DFT results

Ti-doped monoclinic ZrO2 (P21/c) with 6.25% of cation sites substituted (in-plane lattice fixed to the polar phase's (111) plane at -1% biaxial strain, most stable orientation of this phase, one Zr30Ti2O64 special quasirandom structure) was studied in DFT (LDA) (remark: not checked against measurements; the monoclinic phase is strongly distorted), where its shortest pseudocubic lattice parameter equals 5.011 Å, its second-longest pseudocubic lattice parameter equals 5.119 Å and its longest edge of the pseudocubic cell equals 5.311 Å.
Within rev-vdW-DF2//r2SCAN+rVV10, the reaction O-[C6H12BO2]* + MoO2Cl2 → O-MoOCl2(O[C6H12BO2])* at a full inhibitor layer of pinacolborane (bound by HBpin + H* → BC6H12O2* + H2; 2.8 per nm²) on amorphous SiO2 surface with an OH density of 4.1 nm⁻² (slab cell with a surface area of 1.45 nm²) (remark: not checked against measurements; an unconfirmed saddle; one patch of a glass that a learned potential made; the reference layer relaxed to a lower form; the slab has a lower form) is found to have an apparent activation energy relative to the separated reactants of 0.72 eV and an E_a from the adsorbed state of 1.10 eV.
the formation of NH2NH* and H* from N2H4* on the Ru(0001) slab with Cp preadsorbed at a surface density of 1.9 nm⁻² (lateral cell area: 1.59 nm²) was studied in harmonic transition-state theory on RPBE//rev-vdW-DF2 (remark: any barrier to entering the layer is left out), where its common logarithm of the reaction probability per surface collision from the gas phase at 300 °C, layer blocking not included equals -7.9.
A Cl atom (in ClIn; bonded to In) of reacted InCl3 (split into ClIn (on Cu) and 2 × Cl (on Cu)) on bare Cu(111) slab (coverage 1.14 × 10¹⁴ cm⁻²) was studied in r2SCAN ΔSCF on r2SCAN+rVV10 geometries (remark: its lab check passed, but had no case like this; other products may be lower; a charge-transfer final state, so the main line may lie higher), where its Cl 2p3/2 XPS peak position on a Fermi-referenced binding-energy scale calibrated with one measured line equals 198.09 eV.
Within HISS + transition-state theory with r2SCAN prefactors, oxygen vacancy (V_O) in low-density amorphous InGaZnO4 (ρ = 5.24 g/cm³) (168-atom supercell, sample 6) (remark: a learned potential made the glass; not checked against measurements; corrected for the glass's own relaxation) is found to have an E_a from an Arrhenius fit of the defect diffusivity over 100–400 °C, charge state +2 of 2.08 eV and a log10 of the Arrhenius prefactor of the diffusivity in cm²/s for charge +2 between 100 and 400 °C of 0.8.
Within r2SCAN+rVV10, the ligand transfer F* + BCl3 → Cl* + BFCl2, which hands Cl to a top Zn atom (originally bonded to 4 F and 1 O; already with 1 Cl in place of as many F) on fluorinated wurtzite ZnO(10-10), with 11.9 F per nm² (1.34 nm² cell) (remark: the saddle covers only part of the step; the surface is metastable, as it has a lower form) is found to have a r(Cl-Zn) at the TS, bond formed of 3.43 Å, a r(B-F) at the TS, bond formed of 2.00 Å, a r(B-Cl) at the TS, bond broken of 1.80 Å, a r(F-Zn) at the TS, bond broken of 2.01 Å and a minimum possible magnitude of the TS imaginary frequency of 179 cm-1.
A surface Cl atom (bonded to Si; level with the surface's top heavy atom; one of 9 alike) of Si(111), with one Cl on each top Si atom was studied in r2SCAN ΔSCF on r2SCAN+rVV10 geometries, where its binding energy E_b of the chlorine 2p3/2 level with respect to the vacuum level on a scale anchored to one measured peak equals 204.47 eV.
The etch step *AlF2 + *O + HF(g) + HF(g) → *AlF2-F + *O-H + HF(g) (HF splitting its H-F bond over AlF2 and O, with a second HF as the proton's relay) on amorphous Al2O3 with 7.2 F per nm² (at a site with one Al that starts bonded to F at 1.65, F at 1.72, O at 1.79 and O at 1.82 Å, 1.11 nm² cell) was studied in r2SCAN+rVV10 (remark: one patch of a glass that a learned potential made; one site of one small amorphous model; the surface is metastable, as it has a lower form), where its calculated initial thin-slab band gap including surface states equals 4.48 eV and its calculated HOMO–LUMO gap of the thin slab at the transition state, including surface states equals 4.45 eV.
Within ωB97M-V/SMD//B3LYP-D4 with 12 explicit outer waters, the formation of [Cu(C2H4NO2)2(H2O)] and 3 H2O from [Cu(C2H4NO2)(H2O)4]⁺ and C2H4NO2⁻ in aqueous solution (ligand, in any protonation state: glycinate) (remark: this method missed its lab check; the method's mean absolute error on like measurements is 1.8 log units) is found to have a decadic logarithm of the complexation constant at 25 °C of 7.5 and a standard molar Gibbs energy of reaction at 25 °C of -42.7 kJ mol⁻¹.
Sc2RuIn [P4/mmm, No. 123] (orientation-averaged, single crystal, diffuse surface scattering (p = 0)) was studied in r2SCAN + a Boltzmann size-effect model (remark: not checked against measurements; its bulk resistivity comes from a calculation that missed its lab check), where its ρ(295 K) of a square wire, w = h = 5 nm equals 58.3 micro-ohm cm, its ρ(295 K) of a square wire, w = h = 10 nm equals 36.2 micro-ohm cm, its ρ(295 K) of a square wire, w = h = 20 nm equals 25.1 micro-ohm cm and its ρ(295 K) of a square wire, w = h = 50 nm equals 18.6 micro-ohm cm.
Within PBE0-D3(BJ)//ωB97X-D3(BJ), the gas-phase reaction CH3C(O)OH + SiF(OSiH3)3 → HF + Si(OSiH3)3(OC(O)(CH3)) (second reactant: a molecular model of a fluoride; surface modeled: silica) (remark: not checked against measurements) is found to have an enthalpy of reaction at 298 K of 38.5 kJ mol⁻¹.
the aqueous cleavage of the Si-C bond of Si(CH2SiH3)2F-CH2SiH3 (a cluster model of SiC or SiCO) by OH⁻ (3 further explicit waters, etchant at 1 mol/L, associative path) was studied in LC-ωPBE-D3(BJ)/SMD//B3LYP-D4 (remark: this method missed its lab check), where its maximum Gibbs energy rise from the reactants or any minimum to a later transition state at 25 °C equals 119.8 kJ mol⁻¹ and its log10 of the reaction rate per bond in 1/s from the Eyring equation at 25 °C with 1 M etchant equals -8.2.
Within HSE06 on r2SCAN geometries, an O atom (neighbours Ga at 1.80 Å (which has 4 O), Ga at 1.98 Å (5 O), In at 2.16 Å (4 O); 3.56 Å from the defect) at an O vacancy (charge +1; the missing O was bonded to 1 In, 1 Ga and 1 Zn; nearest metals Ga at 1.7 Å, Zn at 2.0 Å, In at 2.1 Å, In at 3.2 Å and Zn at 3.5 Å) in amorphous multicomponent oxide with In, Ga and Zn cations in a mole ratio of 2:3:1 (remark: not checked against measurements; a learned potential made the glass; this form is never the stable one in HSE06) is found to have an oxygen-17 isotropic hyperfine coupling (HFC) of -32.7 MHz, a ¹⁷O hyperfine coupling A_xx (smallest-magnitude principal value) of -23.1 MHz, a ¹⁷O hyperfine principal value (intermediate in magnitude) of -23.2 MHz and a ¹⁷O hyperfine tensor eigenvalue of greatest magnitude of -51.9 MHz.
Within HISS, an O vacancy in amorphous In-Ga-Zn oxide (In:Ga:Zn = 3:1:1) (remark: a learned potential made the glass; not checked against measurements; some of its traps are shallow in r2SCAN, and may ionise in a larger cell) is found to have a σ over samples of E(+2/0), each charge state at its most stable site of 0.25 eV.
A surface Hf atom (bonded to 5 O, and to F of the adsorbate; 2.0 Å below the adsorbate-free surface's top heavy atom) beside reacted NF3 (split into FN (on O) and 2 × F (on Hf)) on hydroxylated monoclinic HfO2(-111) surface (2.3 terminal OH/nm², 2.3 bridging OH/nm²) (coverage 0.76 × 10¹⁴ cm⁻²) was studied in r2SCAN ΔSCF on r2SCAN+rVV10 geometries (remark: its lab check passed, but had no case like this; its calibration, in a metal, may not carry over; other products may be lower; less sure for a transition metal in a compound), where its E_B(Hf 4f7/2) (adsorbate-free surface E_vac = 0, calibrated to one experimental line) equals 21.74 eV.
tin substituting for indium near the interface of amorphous Al2O3 on amorphous In3GaZn2O8 (0.0 Å into the a-Al2O3 from interface 1) was studied in DFT-r2SCAN (remark: one site in one model; shallow levels aren't counted), where its equilibrium charge state over the entire bandgap of amorphous In3GaZn2O8 equals 1 e.
the first intermediate in the aqueous cleavage of the Si-Ge bond of SiH2(GeH3)-GeH3 (a cluster model of SiGe) by water (3 further explicit waters, in pure water, associative path; at this point: adduct) was studied in ωB97M-V/SMD//B3LYP-D4, where its Si-Ge Wiberg bond order (bond to the leaving group) equals 0.95, its charge of the central Si in Knizia's intrinsic atomic orbital scheme equals 0.62 e, its IAO-derived partial atomic charge on the Ge being displaced equals 0.16 e and its Si–O Wiberg index for the newly created bond equals 0.42.
B on C's site next to O on C's site in 4H-SiC [P63mc] (4H polytype, charge +1, on the C site with 4 Si at 1.89 Å and the C site with 4 Si at 1.88 to 1.90 Å) was studied in DFT-r2SCAN, where its Bader charge of one Si atom 1.3 Å from the defect center equals 2.42 e, its Bader charge of one Si atom 2.1 Å from the defect center equals 2.75 e, its q_Bader(Si) averaged over 2 atoms 2.5 Å from the defect center equals 2.59 e, its q_Bader(Si) averaged over 2 atoms 3.0 Å from the defect center equals 2.79 e, its q_Bader(C) averaged over 2 atoms 3.4 Å from the defect center equals -2.72 e and its Bader charge of one Si atom 3.4 Å from the defect center equals 2.57 e.
Within DFT-r2SCAN, the Si-H pair (Si_Zr–H_i) in m-zirconia (q = +1) is found to have a Bader charge of one O atom 1.2 Å from the defect center of -1.52 e, a Bader charge of one O atom 1.9 Å from the defect center of -1.40 e, a q_Bader(O) averaged over 2 atoms 2.2 Å from the defect center of -1.51 e, a Bader charge of one O atom 2.5 Å from the defect center of -1.29 e, a Bader charge of one O atom 2.6 Å from the defect center of -1.48 e and a Bader charge of one O atom 2.7 Å from the defect center of -1.30 e.
Within RPBE//r2SCAN+rVV10, the reaction SiMe3Cl → SiC3H9* + Cl* (SiMe3Cl = chlorotrimethylsilane) on Mo(110) (clean surface) (slab cell with a surface area of 1.12 nm²) (remark: r2SCAN+rVV10 missed its lab check on barriers) is found to have an E_a from the adsorbed state of 0.71 eV and an apparent activation energy relative to the separated reactants of 0.91 eV.
Within a mean-field microkinetic model on optB88-vdW//rev-vdW-DF2 (worse than guessing on published processes), thermal ALD of CoAl on Al/Co-terminated CoAl(110) from Co(acac)2, then Al(N(CH3)2)3, then H2 (doses: 10 Pa for 2 s then 100 Pa for 10 s then 100 Pa for 10 s, with 5 s purges, acac: acetylacetonate) (remark: this model missed its lab check; the model has no sink for the precursor's carbon, so any that stays limits growth; self-limited growth, off the film's composition, with solid Al2O3 favoured) is found to have a net number of Al atoms deposited per unit area per cycle at 400 °C of 3.8 atoms/nm² and a net number of Co atoms deposited per unit area per cycle at 400 °C of 0.76 atoms/nm².
a 5-atom Cu cluster on β-Si3N4(10-10) with 4.5 NH2 and 4.5 NH per nm² (most favorable adsorption geometry found, cluster unreacted with the surface) was studied in rev-vdW-DF2 (remark: the same calculation in r2SCAN+rVV10 missed its lab check), where its formation energy per metal atom (reference: bulk metal) equals 1.36 eV, its average binding energy per atom of the supported cluster, free-atom reference (positive = bound) equals 2.24 eV and its binding energy relative to separate adsorbed clusters of 3 and 2 atoms (positive if bound) equals 1.05 eV.
Within DD-RSH-CAM, Te on C's site in C [Fd-3m] is found to have a double donor level (2+/+) above E_v of 3.32 eV and a double donor level (2+/+) below E_c of 2.23 eV.
pseudomorphic Ru/ML-MoS2, where ML denotes a single layer of MoS2 (film thickness of 2 monolayers) was studied in r2SCAN+rVV10, where its electron work function equals 4.54 eV, its minimum first-layer–substrate S distance equals 2.42 Å, its average Bader charge of the first-layer atoms equals 0.13 e, its top-layer spin magnetic moment per atom (Hirshfeld, absolute value) equals 1.67 μB and its d-band center of the topmost atomic layer (E_F = 0) equals -1.36 eV.
Within DFT-PBEsol, Mn migration by the vacancy mechanism in Rh [Fm-3m] (path: the lowest for long-range travel, on Rh's site, paired with a vacancy of Rh) (remark: a rival form or path lies close; this method missed its lab check) is found to have a migration energy E_m at ΔV/V_0 = -1.5% (hydrostatic) of 1.842 eV, a migration energy E_m at ΔV/V_0 = +1.5% (hydrostatic) of 1.738 eV, an activation energy for migration in the most favorable orientation, (111) biaxial strain of +2% of 1.632 eV, a lowest migration barrier over all orientations with uniaxial stress along [100] giving -1% strain of 1.756 eV and a lowest migration barrier over all orientations with uniaxial stress along [100] giving +1% strain of 1.682 eV.
Within ωB97M-V/SMD//B3LYP-D4, the cleavage of the B–O bond by aqueous HF2⁻ in the B(OH)2-OB(OH)2 cluster model of B2O3 (3 added explicit waters, c(etchant) = 1 mol/L, along the associative path) (remark: this method missed its lab check) is found to have a Gibbs energy change ΔG for forming the prereaction complex from the separated reactants at 25 °C of 7.3 kJ mol⁻¹, a relative Gibbs energy of TS1 (B-F bond forming and H transfer, 25 °C, separated reactants taken as zero) of 47.2 kJ mol⁻¹, a free energy of the adduct intermediate relative to the isolated reactants at 25 °C of 11.0 kJ mol⁻¹, a free-energy change from the separated reactants to the second transition state (B–O bond scission accompanied by hydrogen transfer) at 25 °C of 38.8 kJ mol⁻¹ and a ΔG of the product complex vs. separated reactants (25 °C) of -10.5 kJ mol⁻¹.
Within LDA on r2SCAN+rVV10 geometries, wurtzite Al0.667Zn0.167Ti0.167N, 180° domain wall, (10-10) wall plane (zigzag IDB* wall, 1 random configuration, cell size 216 sites) (remark: not checked against measurements) is found to have a domain wall formation energy (DWE) of 202 mJ/m² and a mean barrier for uniform one-step translation of the domain wall without kinks or nuclei of 359 mJ/m².
Within ωB97X-D3(BJ), gaseous IrCp(N2)⁻ (doublet, anion of: (cyclopentadienyl)(dinitrogen)iridium) is found to have a Hirshfeld charge q(Ir) of -0.17 e, a Hirshfeld charge on the Cp ligand of -0.49 e, a Hirshfeld charge on the dinitrogen ligand of -0.33 e, a Hirshfeld atomic spin population of iridium of 0.71, a Hirshfeld spin on Cp of 0.15 and a Hirshfeld spin population on the dinitrogen ligand of 0.13.
the exit-channel complex of the gas-phase Ir(CH2CHCH2)(CO)3 + Si2H6 → Ir(SiH3)(CO)3 + SiH3CH2CHCH2 silylation (singlet spin state) was studied in ωB97X-D3(BJ), where its r(Ir–C) of the scissile bond equals 2.17 Å, its iridium-carbon bond order from Mayer analysis for the bond that the reaction breaks equals 1.23, its d(Si–Si) of the breaking bond equals 4.96 Å, its MBO(Si–Si), bond broken by the reaction equals 0.00, its d(Ir–Si) for the bond formed by the reaction equals 2.42 Å and its Mayer bond order of the Ir–Si bond formed in the reaction equals 0.79.
Within ωB97X-D3(BJ), the gas-phase reaction Hf(CH3)2Cp2 + Si(NH2)4 → Hf(CH3)(NH2)Cp2 + Si(CH3)(NH2)3 (second reactant: a molecular model of an amino group; surface modeled: silicon nitride) is found to have a Hf-N distance (new bond, first product) of 2.06 Å, a Mayer bond order between the newly bonded Hf and N atoms in the first product of 1.18, a partial atomic charge (Hirshfeld) on Hf in product 1 of 0.53 e, a r_Si–C (new bond in product 2) of 1.87 Å, a MBO of the newly formed Si–C bond in product 2 of 1.12 and a Hirshfeld charge at the Si center of the second product of 0.45 e.
Within rev-vdW-DF2, dissociation of adsorbed AlH3I into adsorbed AlH3 and an adsorbed I atom on Al-terminated γ-TiAl(110) is found to have an Al-I bond length in the transition state (breaking bond) of 3.05 Å, a ν‡ (magnitude of the imaginary frequency, fixed slab) of 44 cm-1, a q_ads(TS), net Bader charge of -1.79 e and a ZPE difference between transition state and initial state of -0.03 eV.
The (111) intrinsic stacking fault in gallium phosphide [F-43m, No. 216] (ε_xx = ε_yy = +2% with x and y in the plane, one per 44 Å in a periodic cell) was studied in HSE06 on r2SCAN geometries (remark: not checked against measurements), where its calculated bandgap of the fault-free crystal equals 1.994 eV.